Computed values

Compound, Space group, Method, Remark, Average electron effective mass [m₀]
SnSc2MgN4, I-42m, HSE, -, 0.34
SnZrC2, P3m1, GGA-PBEsol, doubtful, 0.65